ωB97M-V/SMD//B3LYP-D4 with 12 explicit outer waters plus a DLPNO-CCSD(T) correction found without them run on ligand-exchange equilibrium [TaO(OH)4(H2O)]⁻ + H2O2 ⇌ [Ta(O2)(OH)4(H2O)]⁻ + H2O in water, ligand, in any protonation state: peroxide (remark: not checked against measurements, and ωB97M-V/SMD's mean absolute error on binding constants is 1.8 log units) finished: common logarithm of the reaction equilibrium constant at 25 °C = 6.2
DFT (PBEsol) run on hcp Ru (P63/mmc), In migration by the vacancy mechanism, path: the lowest for long-range travel, on Ru's site, paired with a vacancy of Ru (remark: a rival form or path lies close; this method missed its lab check) finished: energy barrier to migration with the cell volume changed hydrostatically by -1.5% = 2.744 eV, energy barrier to migration with the cell volume changed hydrostatically by +1.5% = 2.574 eV, migration barrier Em (ε_biaxial = -2%, (001) plane) = 2.804 eV, migration barrier Em (ε_biaxial = +2%, (001) plane) = 2.440 eV, migration energy at -1% strain under uniaxial stress along [100], most favorable orientation = 2.642 eV, migration energy at +1% strain under uniaxial stress along [100], most favorable orientation = 2.587 eV
DFT (r2SCAN) run on a-InGaZnO4, O atom (bonded to 2 In and 1 Ga; 3.25 Å from the defect) at an O vacancy holding two H (charge +2; as one H on metal and a hydroxyl; the missing O was bonded to 2 In and 1 Zn; nearest metals In at 2.0 Å, In at 2.3 Å, Zn at 2.7 Å, Ga at 3.4 Å and Ga at 3.6 Å) (remark: such values missed their lab check; a learned potential made the glass; the structure isn't a minimum in HSE06) finished: NQCC C_Q for ¹⁷O = 4.38 MHz, electric field gradient asymmetry parameter = 0.34
r2SCAN with semicore states run on amorphous In-Ga-Zn-O (In:Ga:Zn = 4:1:1), O atom (bonded to 2 In and 1 Ga at 1.80 to 2.23 Å), defect-free, quenched sample 1 (remark: such values missed their lab check; a learned potential made the glass) finished: NQCC C_Q for ¹⁷O = 4.63 MHz
PBEsol + Landauer transport run on the Σ19 (532)[-111] symmetric tilt grain boundary in bcc W (remark: the same calculation in r2SCAN missed its lab check) finished: AR = 1.11 fΩ m², average reflection probability R = 50.5 %, Landauer G/A = 0.4551 ×10¹⁵ S/m²
PBEsol ΔSCF on r2SCAN+rVV10 geometries run on bare NiAl(110) surface, surface Al atom (bonded to 6 Ni and 3 Al, and to S of the adsorbate; 0.1 Å above the adsorbate-free surface's top heavy atom) beside intact adsorbed COS, coverage 1.08 per nm² (remark: its lab check passed, but had no case like this; its calibration, in a metal, may not carry over; at best metastable, as a reacted form is lower) finished: aluminum 2p3/2 electron binding energy below the Fermi level after calibration against a single experimental peak = 72.71 eV
transition-state theory on rev-vdW-DF2//r2SCAN+rVV10 run on OH-terminated amorphous Al2O3 (7.2 OH nm⁻²), reaction [C6H6N]* + W(CO)6 → [C6H6N]W(CO)5* + CO at a full inhibitor layer of aniline (bound by aniline + OH* → C6H6N* + H2O; 4.5 per nm²), less one molecule per cell,, 1.11 nm² cell, gas at 10 Pa (remark: not checked against measurements; one patch of a glass that a learned potential made; the slab has a lower form; with estimated vibrations) finished: log10 of the net rate per site in s⁻¹ at 150 °C, for this reaction in the absence of competing ones = -20.6, log10 of the net rate per site in s⁻¹ at 250 °C, for this reaction in the absence of competing ones = -16.8, log10 of the net rate per site in s⁻¹ at 350 °C, for this reaction in the absence of competing ones = -14.2
r2SCAN ΔSCF on r2SCAN+rVV10 geometries run on clean Cu(111) surface, Br atom (bonded to Hf, and to Cu of the surface; one of 2 alike) of intact adsorbed HfBr4, coverage 1.14 per nm² (remark: its lab check passed, but had no case like this) finished: bromine 3d5/2 electron binding energy below the Fermi level after calibration against a single experimental peak = 68.99 eV
HSE06 on r2SCAN geometries run on silica (P3121), α-quartz structure, in shear on (10-11) along [-12-10], other stresses relaxed (remark: the same calculation in r2SCAN missed its lab check; the functionals may not fail in the same way; the indices depend on the axes' setting, which may be turned 180° about c from the usual one) finished: estimated ideal shear strength (ISS) at the peak strain from r2SCAN = 19.7 GPa
RPBE//rev-vdW-DF2 run on the reaction Ta(CH2)* → Ta* + CH2* on Al-terminated Al3Ta(110) (remark: this method puts whole depositions too far uphill) finished: energy of reaction with all species adsorbed separately = 0.65 eV
ωB97M-V//ωB97X-D3(BJ) run on the gas-phase dissociation CoMe(CO) → CoMe + CO (remark: not checked against measurements; unsure, as CCSD(T) disagrees) finished: 0 K bond dissociation energy = 1.20 eV
HSE06 on r2SCAN geometries run on amorphous In-Ga-Zn oxide (In:Ga:Zn = 1:3:2), O atom (bonded to 2 In and 1 Ga at 1.81 to 2.18 Å), defect-free, quenched sample 2 (remark: such values missed their lab check; a learned potential made the glass) finished: NQCC C_Q for ¹⁷O = 3.81 MHz
r2SCAN+rVV10 run on one Sr atom on free-standing graphene with a Stone-Wales defect, where it lands (remark: this method missed its lab check) finished: out-of-plane distance from the centre plane of the sheet = 2.06 Å
DFT (r2SCAN) run on amorphous In-Ga-Zn-O (In:Ga:Zn = 3:1:1), In atom (bonded to 6 O; 3.57 Å from the defect) at interstitial H (charge -1; as H on metal; nearest metals Ga at 1.6 Å, Ga at 2.1 Å, Ga at 3.1 Å, In at 3.2 Å and In at 3.2 Å) (remark: not checked against measurements; a learned potential made the glass; usually not the lowest form at this charge; without the cell's charged background, about 0.2 eV higher per unit of positive charge; with the core hole its sign may differ) finished: initial-state In 1s core-level binding energy shift relative to the In average in the defect-free film = 0.02 eV, initial-state In 1s core-level binding energy shift relative to the same atom in the defect-free structure = 0.00 eV
LAK on r2SCAN+rVV10 geometries run on 2H-stacked MoSe2 (P63/mmc) in which niobium substitutes for 4.17% of the molybdenum atoms (impurity density 6.7×10²⁰ cm⁻³), bulk layered crystal, periodic array of neutral dopants, at the undoped r2SCAN+rVV10 lattice, no spin-orbit coupling (remark: the same calculation in HSE06 missed its lab check; the sampled k-points may miss some valleys) finished: hole conductivity effective mass = 1.05 m_e, plasma energy Ep without background dielectric screening = 0.941 eV
r2SCAN+rVV10 run on H-covered Si(001)-2×1, band of the bend of GeH bonded to Ge and two Si (4 modes per cell) at the reacting site before the step BH3(g) + H* → BH2* + H2(g) (at a surface Ge atom next to Ge), 2.4 nm² cell finished: lower end of the band's harmonic frequency range = 541 cm-1, highest harmonic frequency in the band = 573 cm-1
ωB97M-V//ωB97X-D3(BJ) run on dissociation of gaseous LaI2⁺ into LaI and I⁺ (remark: not checked against measurements; includes a large, rough spin-orbit shift; a ground state's spin is unsure; spin-contaminated) finished: D(0 K) = 8.10 eV
LAK on r2SCAN geometries run on amorphous In-Ga-O with In:Ga = 1:5, Ga atom (bonded to 4 O; 2.70 Å from the defect) at interstitial H (charge +1; as a hydroxyl; nearest metals Ga at 2.5 Å, Ga at 2.5 Å, Ga at 2.7 Å, Ga at 2.8 Å and Ga at 3.1 Å) (remark: such values missed their lab check; a learned potential made the glass) finished: C_Q (e²qQ/h) of ⁷¹Ga = -16.8 MHz
DFT (r2SCAN) run on interstitial O in amorphous In-Ga-Zn oxide (In:Ga:Zn = 10:1:1), at a site where it rests at charge 0 as a peroxide ion, with O bonded to In at 2.29 Å, In at 2.37 Å, and O bonded to Zn at 2.07 Å, In at 2.18 Å, In at 2.30 Å (remark: a learned potential made the glass; not checked against measurements, and a related check on crystals missed; a single hole may be bound too weakly; one site in one model) finished: E_CBM - E(-/0) = 0.65 eV, E_CBM - E(2-/-) = 0.42 eV, E(-/0) - E_VBM = 0.39 eV, E(2-/-) - E_VBM = 0.61 eV
CCSD(T)//ωB97X-D3(BJ) run on the gas-phase dissociative electron attachment e⁻ + C2F → CF⁻ + C, parent molecule: fluoroethynyl radical (remark: not checked against measurements) finished: reaction threshold energy from thermochemistry at 0 K = 4.69 eV
ωB97M-V/SMD//B3LYP-D4 run on Ga-As bond breaking by HF(aq) in GaAs modeled as a Ga(OH)2(H2O)-AsH2 cluster, 3 further explicit waters, etchant at 1 mol/L, a path on which the metal first binds the new group (remark: this method missed its lab check; the change with temperature is unreliable; the metal has fewer neighbors than in many solids, so may react far more easily than its film; the metal may hold too few waters; ωB97M-V's barriers on metals are below measured ones) finished: ΔG‡ at 80 °C (maximum rise in G from the reactants or any prior minimum) = 81.8 kJ/mol, log10 k (Eyring, per bond, k in s⁻¹, 80 °C, 1 M etchant) = 0.8
rev-vdW-DF2 run on the reaction RuH2(PF3)3* → RuH(PF3)3* + H* on Ru/Si-terminated CsCl-type RuSi(110) finished: Ru-H bond length in the transition state (breaking bond) = 2.24 Å, magnitude of the imaginary frequency at the transition state in the rigid-slab approximation = 351 cm-1, net Bader charge of the adsorbate at the transition state = -0.36 e, ΔZPE‡ (forward) = -0.05 eV
DFT (r2SCAN) run on amorphous In-Ga-Zn-O (In:Ga:Zn = 4:2:3), O atom (bonded to 1 In, 1 Ga and 2 Zn; to 1 Ga and 2 Zn without the defect; 2.69 Å from the defect) at interstitial H (charge -1; as a hydroxyl; nearest metals Zn at 2.3 Å, Ga at 2.3 Å, Zn at 2.6 Å, Zn at 2.7 Å and In at 2.7 Å) (remark: not checked against measurements; a learned potential made the glass; metals trap two of the electrons, and in HSE06 such forms are almost never as stable as charge +1; without the cell's charged background, about 0.2 eV higher per unit of positive charge; with the core hole its sign may differ) finished: initial-state O 1s core-level binding energy shift relative to the O average in the defect-free film = -0.27 eV, initial-state O 1s core-level binding energy shift relative to the same atom in the defect-free structure = 0.14 eV
HSE06 (partly with r2SCAN force constants) + T-matrix and Boltzmann transport run on 3C-SiC (F-43m), Bi on C's site, charge +1, no free-carrier scattering, 1e20 defects/cm³ (remark: the same calculation in r2SCAN missed its lab check on dopants that give free carriers; the defect's scattering is probably a little low) finished: 200 K lattice thermal conductivity = 177 W/m·K, 400 K lattice thermal conductivity = 132 W/m·K, 600 K lattice thermal conductivity = 104 W/m·K